{"compound": "amorphous InGaZnO4 of low density (4.75 g/cm³)", "system": "Ga atom (bonded to 4 O; 3.59 Å from the defect) at an O vacancy holding two H (charge +2; as one H on metal and a hydroxyl; the missing O was bonded to 2 In, 1 Ga and 1 Zn; nearest metals Ga at 1.9 Å, In at 2.2 Å, In at 2.6 Å, Zn at 2.6 Å and Zn at 3.5 Å)", "method": "HSE06 on r2SCAN geometries", "remark": "such values missed their lab check; a learned potential made the glass; the sign means little, as η is near 1", "C_Q (e²qQ/h) of ⁷¹Ga [MHz]": -20.5}
{"compound": "amorphous In-Ga-Zn oxide (In:Ga:Zn = 1:2:1)", "system": "Ga atom (bonded to 4 O at 1.80 to 1.85 Å) (the higher in coupling of 2 such), defect-free, quenched sample 3", "method": "r2SCAN with semicore states", "remark": "such values missed their lab check; a learned potential made the glass", "C_Q (e²qQ/h) of ⁷¹Ga [MHz]": -10.7}